DFT results

We ran HSE06 ΔSCF on r2SCAN+rVV10 geometries on a surface O atom (bonded to Si, and to Si of the adsorbate; accepting an H bond from O; 0.2 Å below the adsorbate-free surface's top heavy atom) beside the adsorbed product of the step O-H* + SiH3(NiPr2) → O-SiH3* + HNiPr2 on hydroxylated α-quartz SiO2(10-10) with 7.6 vicinal silanol groups per nm² (coverage 0.76 per nm²) (remark: its lab check passed, but had no case like this; the product may have lower forms) and found that its binding energy Eb of the oxygen 1s level with respect to the vacuum level of the surface without adsorbates (calibrated to one measured line) is 538.25 eV and its O 1s chemical shift referenced to the substrate's own O 1s line is 0.16 eV. When a surface O atom (bonded to H and 2 Al, and to W of the adsorbate; donating 2 H bonds to O; 0.1 Å below the adsorbate-free surface's top heavy atom; one of 2 alike) beside the adsorbed product of the step O-WCl4* + H2O → O-WCl3(OH)* + HCl (earlier: WCl5 binds at O-H and loses Cl as HCl) on hydroxylated alpha-phase Al2O3 (0001) with 15.3 × 10¹⁴ bridging OH groups per cm² (coverage 0.73 per nm²) is calculated with r2SCAN ΔSCF on r2SCAN+rVV10 geometries (remark: its lab check passed, but had no case like this; the product may have lower forms), the binding energy Eb of the oxygen 1s level with respect to the vacuum level of the surface without adsorbates (calibrated to one measured line) is 535.91 eV, the O 1s chemical shift referenced to the substrate's own O 1s line is 1.67 eV, the O 1s CLS in the initial-state approximation, relative to the substrate peak is 1.48 eV and the O 1s XPS shift due to final-state effects, measured from the substrate's own peak is 0.19 eV. We ran HSE06 ΔSCF on r2SCAN+rVV10 geometries on an O atom (in C9H21O3Ti; bonded to C and Ti; one of 3 alike) of the adsorbed product of the step Si-H* + Ti(OiPr)4 → Si-Ti(OiPr)3* + iPrOH on Si0.5Ge0.5(100)-(2×1), with one H on each dimer atom (coverage 0.82 per nm²) (remark: its lab check passed, but had no case like this; one random arrangement of the alloy; the product may have lower forms) and found that its binding energy Eb of the oxygen 1s level with respect to the vacuum level of the surface without adsorbates (calibrated to one measured line) is 536.03 eV. When a surface O atom (bonded to 2 Ti, and to Ti of the adsorbate; 0.1 Å above the adsorbate-free surface's top heavy atom) beside the adsorbed product of the step Ti(OiPr)4 → Ti(OiPr)3* + OiPr* on clean (101)-oriented anatase-type TiO2 surface (coverage 0.86 per nm²) is calculated with r2SCAN ΔSCF on r2SCAN+rVV10 geometries (remark: its lab check passed, but had no case like this; the product may have lower forms), the binding energy Eb of the oxygen 1s level with respect to the vacuum level of the surface without adsorbates (calibrated to one measured line) is 535.95 eV, the O 1s chemical shift referenced to the substrate's own O 1s line is 0.37 eV, the O 1s CLS in the initial-state approximation, relative to the substrate peak is 0.22 eV and the O 1s XPS shift due to final-state effects, measured from the substrate's own peak is 0.15 eV. We ran PBEsol ΔSCF on r2SCAN+rVV10 geometries on a surface O atom (bonded to 2 Hf, and to Hf of the adsorbate; 0.1 Å below the adsorbate-free surface's top heavy atom; O-Hf 2.05 to 2.15 Å, O-adsorbate Hf 2.03 Å; one of 2 alike) beside the adsorbed product of the step O-H* + O-Hf(NMe2)3* → (O)2Hf(NMe2)2* + HNMe2 (earlier: Hf(NMe2)4 binds at O-H and loses NMe2 as HNMe2) on hydroxylated (001) face of monoclinic-phase HfO2 bearing 7.6 bridging OH groups per square nanometer (coverage 0.95 per nm²) (remark: its lab check passed, but had no case like this; the product may have lower forms) and found that its binding energy Eb of the oxygen 1s level with respect to the vacuum level of the surface without adsorbates (calibrated to one measured line) is 535.18 eV and its O 1s chemical shift referenced to the substrate's own O 1s line is -0.23 eV. We ran PBEsol ΔSCF on r2SCAN+rVV10 geometries on an O atom (in C3H7AlO; bonded to C and Al, and to Ga of the surface) of the adsorbed product of the step O-H* + O-AlMe(OiPr)* → (O)2Al(OiPr)* + CH4 (earlier: AlMe2(OiPr) monomer binds at O-H and loses Me as CH4) on a-InGaZnO4 functionalized with OH at 6.9 groups/nm² (coverage 0.86 per nm²) (remark: its lab check passed, but had no case like this; one small patch, and a learned potential made the glass; the surface is metastable, as it has a lower form; the product may have lower forms) and found that its binding energy Eb of the oxygen 1s level with respect to the vacuum level of the surface without adsorbates (calibrated to one measured line) is 537.03 eV and its O 1s chemical shift referenced to the substrate's own O 1s line is 2.39 eV. We ran r2SCAN ΔSCF on an O atom (bonded to 4 Al at 1.87 to 2.10 Å; 5.4 Å into the amorphous Al2O3 from the electrode's outer plane) in a stack of Al2O3 (amorphous) contacted on both sides by TaN(001) (remark: atoms' shifts narrowly missed their lab check; one small model of the interface; the stack has a lower, rebuilt form; the oxide's binding energies are probably too high) and found that its O 1s CEBE (zero at EF, scale calibrated to one measured line) is 532.67 eV. When a surface O atom (bonded to Zr, and to Zr of the adsorbate; accepting an H bond from O; 0.4 Å above the adsorbate-free surface's top heavy atom) beside the adsorbed product of the step O-Zr(NMe2)3* → O-Zr(NMe2)(NMeCH2)* + HNMe2 (earlier: Zr(NMe2)4 binds at O-H and loses NMe2 as HNMe2) on hydroxylated monoclinic ZrO2(-111), with 4.5 bridging OH per nm² (coverage 0.75 per nm²) is calculated with HSE06 ΔSCF on r2SCAN+rVV10 geometries (remark: its lab check passed, but had no case like this; the product may have lower forms), the binding energy Eb of the oxygen 1s level with respect to the vacuum level of the surface without adsorbates (calibrated to one measured line) is 534.34 eV and the O 1s chemical shift referenced to the substrate's own O 1s line is -0.29 eV. We ran PBEsol ΔSCF on r2SCAN+rVV10 geometries on a surface O atom (bonded to 2 H and Zn; donating 2 H bonds to O; 0.7 Å above the adsorbate-free surface's top heavy atom) beside intact adsorbed Mo(CO)6 on hydroxyl-covered wurtzite-type ZnO(0001) bearing 5.6 bridge-bonded OH groups per square nanometer (coverage 0.92 per nm²) (remark: its lab check passed, but had no case like this; the slab has an unscreened polarization field; the slab's own field lowers the top's lines by roughly 0.2 eV against the substrate's; a bond of the surface opens) and found that its binding energy Eb of the oxygen 1s level with respect to the vacuum level of the surface without adsorbates (calibrated to one measured line) is 536.01 eV and its O 1s chemical shift referenced to the substrate's own O 1s line is 2.49 eV. We ran r2SCAN ΔSCF on r2SCAN+rVV10 geometries on a surface O atom (bonded to 3 Y, and to Ti of the adsorbate; 1.0 Å below the adsorbate-free surface's top heavy atom) beside the adsorbed product of the step O-H* + TiCl4 → O-TiCl3* + HCl on OH-terminated bixbyite Y2O3(111) with a bridging OH density of 3.1 nm⁻² (coverage 0.52 per nm²) (remark: its lab check passed, but had no case like this; the product may have lower forms) and found that its binding energy Eb of the oxygen 1s level with respect to the vacuum level of the surface without adsorbates (calibrated to one measured line) is 533.94 eV, its O 1s chemical shift referenced to the substrate's own O 1s line is 1.04 eV, its O 1s CLS in the initial-state approximation, relative to the substrate peak is 1.09 eV and its O 1s XPS shift due to final-state effects, measured from the substrate's own peak is -0.05 eV. We ran r2SCAN ΔSCF on r2SCAN+rVV10 geometries on an O atom (in C6O5W; bonded to C; 5.1 Å above the adsorbate-free surface's top heavy atom; one of 2 alike) of reacted W(CO)6 (split into C6O5W (on Ga and N) and O (on Ga)) on clean (10-10)-oriented GaN surface (coverage 1.01 per nm²) (remark: its lab check passed, but had no case like this; other products may be lower) and found that its binding energy Eb of the oxygen 1s level with respect to the vacuum level of the surface without adsorbates (calibrated to one measured line) is 537.94 eV. We ran PBEsol ΔSCF on r2SCAN+rVV10 geometries on a surface O atom (bonded to H and Ga, and to Ga of the adsorbate; donating an H bond to O; 0.5 Å below the adsorbate-free surface's top heavy atom; one of 2 alike) beside the adsorbed product of the step O-H* + O-GaEt2* → (O)2GaEt* + C2H6 (earlier: GaEt3 binds at O-H and loses Et as C2H6) on OH-covered β-Ga2O3(010) (terminal hydroxyl density 5.8 nm⁻², bridging hydroxyl density 5.8 nm⁻²) (coverage 0.73 per nm²) (remark: its lab check passed, but had no case like this; the product may have lower forms) and found that its binding energy Eb of the oxygen 1s level with respect to the vacuum level of the surface without adsorbates (calibrated to one measured line) is 536.31 eV and its O 1s chemical shift referenced to the substrate's own O 1s line is 0.54 eV. We ran HSE06 ΔSCF on r2SCAN+rVV10 geometries on an O atom (in a molecule with no bond to the surface; bonded to H and C; accepting an H bond from N, donating an H bond to N) of intact adsorbed MeOH on a-Si3N4 with 4.3 NH2 sites and 4.3 NH sites per nm² of surface (coverage 0.86 per nm²) (remark: its lab check passed, but had no case like this; one small patch, and a learned potential made the glass; the surface is metastable, as it has a lower form) and found that its binding energy Eb of the oxygen 1s level with respect to the vacuum level of the surface without adsorbates (calibrated to one measured line) is 536.49 eV. We ran PBEsol ΔSCF on r2SCAN+rVV10 geometries on an O atom (bonded to C; one of 2 alike) of intact adsorbed W(CO)6 on bare cubic TaN(100), distorted (coverage 0.65 per nm²) (remark: its lab check passed, but had no case like this; the thin slab distorts; the surface is metastable, as it has a lower form; a lower magnetic state wasn't used; the slab is probably too thin, so it may be 0.4 eV off; a charge-transfer final state, so the main line may lie higher) and found that its binding energy of the O 1s photoemission line (zero at the Fermi level, calibrated using one measured line) is 532.86 eV. We ran HSE06 ΔSCF on r2SCAN+rVV10 geometries on a surface O atom (bonded to O and 3 La; 1.4 Å below the adsorbate-free surface's top heavy atom) beside reacted SF6 (split into F4S (on La) and 2 × F (on La)) on bare h-La2O3(0001) (coverage 0.83 per nm²) (remark: its lab check passed, but had no case like this; other products may be lower; a little less sure, as it converged slowly) and found that its binding energy Eb of the oxygen 1s level with respect to the vacuum level of the surface without adsorbates (calibrated to one measured line) is 536.26 eV. We ran r2SCAN ΔSCF on r2SCAN+rVV10 geometries on an O atom (in HO2; bonded to H and O; accepting an H bond from O, donating an H bond to O) of the adsorbed product of the step OH* + H2O2 → OOH* + H2O on hydroxylated rutile SnO2(110), with 4.7 terminal OH and 4.7 bridging OH per nm² (coverage 0.78 per nm²) (remark: its lab check passed, but had no case like this; the product may have lower forms) and found that its binding energy Eb of the oxygen 1s level with respect to the vacuum level of the surface without adsorbates (calibrated to one measured line) is 538.48 eV, its O 1s chemical shift referenced to the substrate's own O 1s line is 2.48 eV, its O 1s CLS in the initial-state approximation, relative to the substrate peak is 1.24 eV and its O 1s XPS shift due to final-state effects, measured from the substrate's own peak is 1.24 eV. When an O atom (bonded to Mo, and to Si of the surface) of intact adsorbed MoOCl4 on 2×1-reconstructed Si(100) slab with both atoms of every dimer singly H-terminated (coverage 0.85 per nm²) is calculated with HSE06 ΔSCF on r2SCAN+rVV10 geometries (remark: its lab check passed, but had no case like this; partly dissociated, with a bond stretched by over 18%; at best metastable, as a reacted form is lower; a bond of the surface opens), the binding energy Eb of the oxygen 1s level with respect to the vacuum level of the surface without adsorbates (calibrated to one measured line) is 535.62 eV. When a surface O atom (bonded to H and Ge, and to Zr of the adsorbate; 0.1 Å above the adsorbate-free surface's top heavy atom) beside the adsorbed product of the step O-H* + ZrCl4 → O-ZrCl3* + HCl on Ge(100)-(2×1) slab with one OH at the same end of every dimer in a row and one H at the opposite end (coverage 0.78 per nm²) is calculated with PBEsol ΔSCF on r2SCAN+rVV10 geometries (remark: its lab check passed, but had no case like this; the product may have lower forms), the binding energy Eb of the oxygen 1s level with respect to the vacuum level of the surface without adsorbates (calibrated to one measured line) is 536.88 eV. When an O atom (in C5H7O2; bonded to C, and to Rh of the surface) of the adsorbed product of the step Cu(acac)2 → Cu(acac)* + acac* on adsorbate-free Rh (111) facet (coverage 1.01 per nm²) is calculated with PBEsol ΔSCF on r2SCAN+rVV10 geometries (remark: its lab check passed, but had no case like this; the product may have lower forms), the binding energy of the O 1s photoemission line (zero at the Fermi level, calibrated using one measured line) is 530.37 eV. We ran PBEsol ΔSCF on r2SCAN+rVV10 geometries on an O atom (in C5MoO5; bonded to C and Mo) of reacted Mo(CO)6 (split into C5MoO5 (on Pt) and CO (on Pt)) on adsorbate-free Pt (111) facet (coverage 0.94 per nm²) (remark: its lab check passed, but had no case like this; other products may be lower) and found that its binding energy of the O 1s photoemission line (zero at the Fermi level, calibrated using one measured line) is 530.97 eV. When an O atom (bonded to 2 Hf at 2.01 to 2.63 Å, 1 Zr at 2.13 Å and 1 La at 2.26 Å; bonded to the added La; 4.0 Å into the orthorhombic Hf0.5Zr0.5O2 from the electrode's outer plane that the polarization points away from) at La on Zr's site (2.9 Å into the orthorhombic Hf0.5Zr0.5O2 from the electrode's outer plane that the polarization points away from) in a stack of TiN(111)/Hf0.5Zr0.5O2 (orthorhombic)/TiN(111) + 5.6 O/nm² is calculated with r2SCAN ΔSCF (remark: atoms' shifts narrowly missed their lab check; one small model of the interface; the oxide has a head-to-head domain wall; the oxide's binding energies are probably too high), the O 1s CEBE (zero at EF, scale calibrated to one measured line) is 531.12 eV.